Computed values

With HSE06, we obtain for N substituting for O, with H added, near the a-SiO2/a-InGaZnO4 interface (in the amorphous InGaZnO4, 1.1 Å away from interface 2) (remark: one site in one model; the defect moves or rebonds away from this site; an unsure charge correction; the passivant doesn't stay bonded at the defect; its depth differs with its charge; not checked against measurements) a binding energy (positive if bound) relative to a free H atom (charge +4 before and after) of 2.08 eV. With HSE06, we obtain for C_Si + H near the SiO2/4H-SiC interface on the (11-20) face (6.8 Å into the 4H-SiC from interface 1) (remark: one site in one model; not checked against measurements) a binding energy (positive if bound) relative to a free H atom (charge 0 before and after) of 1.63 eV, a binding energy (positive if bound) relative to a free H atom (Fermi level at the VBM of 4H-SiC) of 3.09 eV, a binding energy (positive if bound) relative to a free H atom (Fermi level at mid-gap of 4H-SiC) of 1.63 eV and a binding energy (positive if bound) relative to a free H atom (Fermi level at the CBM of 4H-SiC) of 2.17 eV.